Computed values

## 4H-SiC, B_C-Sc_Si complex, 4H polytype, charge -1, spin 1/2, on the hexagonal site of C and the quasi-cubic site of Si, about Cs symmetry, nucleus: Si with 4 C at 1.88 to 1.89 Å, 3.28 Å from the atom with the most spin
PBEsol on HSE06 geometries results
Voronoi atomic spin population ρ: 0.003 electrons

## diamond cubic Si (Fd-3m), Au on Si's site next to interstitial vanadium (V, which isn't a vacancy), charge +2, spin 1, about C2v symmetry, nucleus: Si with 4 Si at 2.34 to 2.35 Å, 4.8 Å from the atom with the most spin, mean of 2 alike
r2SCAN on HSE06 geometries results
Voronoi atomic spin population ρ: 0.019 electrons

## HfZrO4 (Pc), Al_Zr-Ta_Hf complex, polar orthorhombic phase, Hf and Zr in alternate (001) planes, charge +1, spin 1/2, about C1 symmetry, nucleus: Hf with 7 O at 2.01 to 2.32 Å, 2.32 Å from the atom with the most spin
r2SCAN on HSE06 geometries results
remark: a lower, rearranged state exists
Voronoi atomic spin population ρ: -0.007 electrons

## monoclinic HfO2 (P21/c), Ba on Hf's site next to a vacancy of O, charge -1, spin 1/2, on the O site with 3 Hf at a mean 2.08 Å, about C1 symmetry, nucleus: Hf with 7 O at 2.03 to 2.26 Å, 3.5 Å from the atom with the most spin
PBEsol on HSE06 geometries results
Voronoi atomic spin population ρ: 0.009 electrons

## Ge-I, point defect Mn_i, at the measured lattice, charge +2, spin 5/2, about Td symmetry, nucleus: Ge with 4 Ge at 2.44 to 2.45 Å, 4.71 Å from the atom with the most spin, mean of 12 alike
PBEsol on HSE06 geometries results
Voronoi atomic spin population ρ: 0.009 electrons

## zircon-type HfSiO4, Al_Si-Ti_Hf complex, charge +2, spin 3/2, about C1 symmetry, nucleus: Si with 4 O at 1.60 to 1.66 Å, 3.52 Å from the atom with the most spin
r2SCAN on HSE06 geometries results
Voronoi atomic spin population ρ: -0.010 electrons

## rutile SnO2, Ga_Sn-N_O complex, charge -1, spin 1/2, about C2v symmetry, nucleus: Sn with 5 O at 2.07 to 2.09 Å and 1 N at 2.11 Å, 2.11 Å from the atom with the most spin, mean of 2 alike
DD-PBE0 on HSE06 geometries results
Voronoi atomic spin population ρ: -0.005 electrons

## wurtzite GaN (P63mc), Fe on Ga's site next to O on N's site, charge 0, spin 2, about Cs symmetry, nucleus: Fe with 3 N at 1.98 to 2.07 Å and 1 O at 2.20 Å, part of the defect and with the most spin
PBEsol on HSE06 geometries results
Voronoi atomic spin population ρ: 3.442 electrons

## cubic GaAs, Ga_As-Va_As complex, charge +2, spin 1/2, about Cs symmetry, nucleus: Ga with 1 Ga at 2.35 Å and 2 As at 2.43 to 2.44 Å, 2.35 Å from the atom with the most spin
DD-PBE0 on HSE06 geometries results
remark: probably depends on the cell's size
Voronoi atomic spin population ρ: -0.002 electrons

## monoclinic ZrO2 (P2_1/c), F_O-Ga_Zr complex, charge +1, spin 1/2, on the O site with 3 Zr at a mean 2.09 Å, about C1 symmetry, nucleus: Ga with 5 O at 1.90 to 2.12 Å, part of the defect, 2.12 Å from the atom with the most spin
r2SCAN on HSE06 geometries results
remark: a lower, rearranged state exists
Voronoi atomic spin population ρ: -0.009 electrons

## cubic Y2O3 (Ia-3), Hf_Y-N_O complex, charge +1, spin 1/2, on the Y site with 6 O at a mean 2.28 Å, about C1 symmetry, nucleus: Y with 5 O at 2.21 to 2.31 Å and 1 N at 2.50 Å, 2.5 Å from the atom with the most spin
PBEsol on HSE06 geometries results
Voronoi atomic spin population ρ: 0.028 electrons

## quartz (SiO2) (P3_221), Ga_Si-P_Si complex, charge +1, spin 1/2, about C1 symmetry, nucleus: P with 4 O at 1.50 to 1.54 Å, part of the defect, 4.32 Å from the atom with the most spin
PBEsol on HSE06 geometries results
remark: HSE06, which gave the structure, may spread the hole too far
Voronoi atomic spin population ρ: 0.000 electrons

## B1 MgO, point defect Co_Mg, charge 0, spin 3/2, about D2h symmetry, nucleus: Co with 6 O at 2.12 to 2.13 Å, part of the defect and with the most spin
HSE06 hybrid DFT results
Voronoi atomic spin population ρ: 2.720 electrons
s-orbital spin population in the atom's PAW sphere: 0.006 electrons
atomic p spin population ρ_p (PAW sphere): 0.009 electrons
d-orbital spin population in the atom's PAW sphere: 2.695 electrons